thallium scandium oxide Tl7Sc9O24 (P-1, triclinic) | DFT (r2SCAN) | theoretical density: 6.98 g/cc | energy relative to competing phases: 48 meV/atom | cohesive energy per atom: 5.42 eV atom⁻¹
lanthanum diantimonide (P4/nmm, tetragonal), ISPIN = 1 | DFT (r2SCAN) | theoretical density: 6.81 g/cc | cohesive energy per atom: 3.90 eV atom⁻¹ | electronic DOS g(EF): 0.852 per eV per atom
CuAl2Sn2As5 (C2) | DFT (r2SCAN) | theoretical density: 4.97 g/cc | energy relative to competing phases: 16 meV/atom | cohesive energy per atom: 3.48 eV atom⁻¹
Ta3Cu6La3Ba6O25 (Pmm2, orthorhombic) | DFT (r2SCAN) | theoretical density: 7.42 g/cc | energy relative to competing phases: 11 meV/atom | cohesive energy per atom: 5.90 eV atom⁻¹ | electronic DOS g(EF): 0.06 per eV per atom
Cs7AsTe2 (Cm, monoclinic) | r²SCAN+rVV10 | theoretical density: 4.09 g/cc | energy relative to competing phases: 10 meV/atom | cohesive energy per atom: 2.29 eV atom⁻¹
SrSc3S4 (R-3m) | DFT (r2SCAN) | theoretical density: 3.71 g/cc | energy relative to competing phases: 63 meV/atom | cohesive energy per atom: 5.36 eV atom⁻¹ | electronic DOS g(EF): 0.45 per eV per atom
CoNi (P4/nmm) | DFT (r2SCAN) | theoretical density: 9.20 g/cc | energy relative to competing phases: 27 meV/atom | cohesive energy per atom: 4.69 eV atom⁻¹ | electronic DOS g(EF): 0.83 per eV per atom
Ir4Ni2Sr2KGe2Si2As2 (I4/mmm, tetragonal) | DFT (r2SCAN) | theoretical density: 8.38 g/cc | energy relative to competing phases: 57 meV/atom | cohesive energy per atom: 5.01 eV atom⁻¹ | electronic DOS g(EF): 0.37 per eV per atom
NaCaMg4Cr4Si5O24As (I-4c2, tetragonal) | r²SCAN+U | theoretical density: 3.93 g/cc | energy relative to competing phases: 47 meV/atom
barium platinum telluride Ba6Pt5Te16 (C2/m, monoclinic) | DFT (r2SCAN) | theoretical density: 6.78 g/cc | energy relative to competing phases: 75 meV/atom | cohesive energy per atom: 3.96 eV atom⁻¹
TaHfMg2Sc4As8 (Cmmm, orthorhombic) | DFT (r2SCAN) | theoretical density: 6.14 g/cc | energy relative to competing phases: 87 meV/atom | cohesive energy per atom: 4.68 eV atom⁻¹ | electronic DOS g(EF): 0.22 per eV per atom
thallium strontium oxide Tl4Sr5O7 (P2_1/m, monoclinic) | DFT (r2SCAN) | theoretical density: 7.08 g/cc | energy relative to competing phases: 25 meV/atom | cohesive energy per atom: 4.43 eV atom⁻¹
zirconium indium carbide Zr3InC (Pm-3m, cubic) | DFT (r2SCAN) | theoretical density: 6.98 g/cc | cohesive energy per atom: 6.06 eV atom⁻¹ | electronic DOS g(EF): 0.453 per eV per atom
FeMgLaCaO6 (Pc, monoclinic) | r²SCAN+rVV10 | theoretical density: 5.34 g/cc | energy relative to competing phases: -50 meV/atom | cohesive energy per atom: 5.82 eV atom⁻¹
calcium scandate (Cmcm, orthorhombic) | DFT (r2SCAN) | theoretical density: 3.89 g/cc | energy relative to competing phases: 16 meV/atom | cohesive energy per atom: 6.74 eV atom⁻¹ [experiment: CaSc2O4 (Pnma): density 3.89 g/cm³]
CuMg30GaV16O72 (P3) | DFT (r2SCAN) | theoretical density: 3.95 g/cc | energy relative to competing phases: 70 meV/atom | cohesive energy per atom: 5.55 eV atom⁻¹
yttrium nickel rhodium arsenide Y2NiRhAs2 (Pmmn, orthorhombic) | DFT (r2SCAN) | theoretical density: 7.14 g/cc | cohesive energy per atom: 5.20 eV atom⁻¹ | electronic DOS g(EF): 0.334 per eV per atom
yttrium hydride Y8H (P3m1, trigonal), ISPIN = 1 | DFT (r2SCAN) | theoretical density: 4.37 g/cc | cohesive energy per atom: 4.03 eV atom⁻¹ | electronic DOS g(EF): 1.559 per eV per atom
magnesium manganese iron hydride Mg4Mn4Fe3H22 (P-43m, cubic) | DFT (r2SCAN) | theoretical density: 3.38 g/cc | cohesive energy per atom: 2.70 eV atom⁻¹
CdLaAsSe (P3m1, trigonal) | r²SCAN+rVV10 | theoretical density: 5.82 g/cc | energy relative to competing phases: 49 meV/atom | cohesive energy per atom: 4.15 eV atom⁻¹
hafnium titanium telluride Hf5TiTe4 (Cmmm, orthorhombic) | r²SCAN+D4 | theoretical density: 9.70 g/cc | energy relative to competing phases: 21 meV/atom | electronic DOS g(EF): 0.46 per eV per atom
bismuth titanium ruthenium oxide BiTiRuO6 (P312, trigonal) | DFT (r2SCAN) | theoretical density: 6.62 g/cc | energy relative to competing phases: -3 meV/atom | cohesive energy per atom: 5.26 eV atom⁻¹
PrMgNi4 (F-43m) | DFT (r2SCAN) | theoretical density: 7.56 g/cc | energy relative to competing phases: -28 meV/atom | electronic DOS g(EF): 0.56 per eV per atom
Hf4Zr5 intermetallic (P6_3/mmc, hexagonal) | DFT-PBEsol | theoretical density: 9.77 g/cc | energy relative to competing phases: 30 meV/atom | electronic DOS g(EF): 0.88 per eV per atom